Computed values

Task: estimate the BEEF-vdW result for PtRu3Zr2Si2Ge in Amm2.
Answer: energy of formation -0.7 eV/atom

Task: estimate the PBEsol result for Pt6Co2FeMn in P21/m (remark: not the ground state).
Answer: energy of formation -0.2 eV/atom

Q: What does SevenNet-l3i5 (machine-learned potential) give for ZrCuF6 in P2/c?
A: The energy of formation is -2.8 eV/atom.

Task: estimate the PBEsol result for Sn2BiSbTe5 in P1 (P1 order with 67% unlike pairs).
Answer: energy of formation -0.2 eV/atom

Q: What does PET-OMat-S (machine-learned potential) give for Cu7Rh3 in Cm?
A: The energy of formation is 0.0 eV/atom.

Task: estimate the LDA result for Cu4ScP2 in P42/mnm (remark: doubtful: it includes the strain energy of another functional's geometry).
Answer: energy of formation -0.5 eV/atom

Task: estimate the HSE06 result for PdTa2 in I4/mcm (remark: doubtful: it includes the strain energy of another functional's geometry).
Answer: energy of formation -0.1 eV/atom

Q: What does HSE06 give for HfTi5Si4 in P4/m (remark: doubtful: it includes the strain energy of another functional's geometry)?
A: The energy of formation is -0.8 eV/atom.

Q: What does GAM give for Sn6H16O4P2 in P-1 (remark: doubtful: it includes the strain energy of another functional's geometry)?
A: The energy of formation is -0.2 eV/atom.

Q: What does SCAN+rVV10 give for NiCu6 in R-3m (remark: doubtful: it includes the strain energy of another functional's geometry)?
A: The energy of formation is 0.1 eV/atom.

Q: What does r²SCAN give for Ge2H4O2SSe in Pc (remark: doubtful: it includes the strain energy of another functional's geometry)?
A: The energy of formation is -0.3 eV/atom.

Q: What does rev-vdW-DF2 give for Cu3Pd5 in C2/m (remark: doubtful: it includes the strain energy of another functional's geometry)?
A: The energy of formation is 0.0 eV/atom.

Q: What does PET-OMat-S (machine-learned potential) give for IrSn4 in P3121?
A: The energy of formation is -0.2 eV/atom.

Task: estimate the PET-OMat-S (machine-learned potential) result for Ni2PtMo6 in P-3m1.
Answer: energy of formation 0.2 eV/atom

Task: estimate the MACE-MPA-0 (machine-learned potential) result for Co6Cu in C2/m.
Answer: energy of formation 0.1 eV/atom

Task: estimate the rMS-RPBEl result for PtRh4 in R-3m (remark: doubtful: it includes the strain energy of another functional's geometry).
Answer: energy of formation 0.0 eV/atom

Q: What does MS0 give for ZnLa2Sb4 in P-4m2?
A: The energy of formation is -0.9 eV/atom.

Q: What does r²SCAN-L give for Ru4Zr2NbGe2Si2 in Immm (remark: doubtful: it includes the strain energy of another functional's geometry)?
A: The energy of formation is -0.6 eV/atom.

Q: What does PBEsol give for Sr2PtLi in R3m?
A: The energy of formation is -0.5 eV/atom.

Q: What does PET-OMat-S (machine-learned potential) give for Ga2Sc3Y3N8 in R3m?
A: The energy of formation is -1.3 eV/atom.

Task: estimate the LDA result for ZrMnCoSn in F-43m.
Answer: energy of formation -0.3 eV/atom

Q: What does PBEsol give for Hf2WTiO8 in C222?
A: The energy of formation is -3.0 eV/atom.

Q: What does r²SCAN give for InPt2Ti2 in P4/mbm?
A: The energy of formation is -0.9 eV/atom.

Q: What does LDA give for Ni5Ti in C2/m (remark: doubtful: it includes the strain energy of another functional's geometry)?
A: The energy of formation is -0.3 eV/atom.

Task: estimate the MACE-MPA-0+D3(BJ) (machine-learned potential) result for TeSeO4 in C2.
Answer: energy of formation -1.0 eV/atom

Q: What does HSE06 give for MoNa2OCl5 in I4mm?
A: The energy of formation is -1.5 eV/atom.

Task: estimate the MS2 result for AlGaB4 in Immm (remark: doubtful: it includes the strain energy of another functional's geometry).
Answer: energy of formation 0.2 eV/atom

Q: What does r²SCAN give for Au2Ba2AsSb in P-6m2 (remark: doubtful: it includes the strain energy of another functional's geometry)?
A: The energy of formation is -1.1 eV/atom.

Task: estimate the MACE-MPA-0 (machine-learned potential) result for La2PAs in P4/mmm.
Answer: energy of formation -1.6 eV/atom

Task: estimate the MACE-MPA-0 (machine-learned potential) result for Mg2BeSe2Te in P3m1.
Answer: energy of formation -1.0 eV/atom

Task: estimate the HSE06 result for ZnPd5Sb in P4/mmm (remark: doubtful: it includes the strain energy of another functional's geometry).
Answer: energy of formation -0.6 eV/atom

Q: What does PET-OMat-S (machine-learned potential) give for Bi2AsSeCl in I-4m2?
A: The energy of formation is 0.0 eV/atom.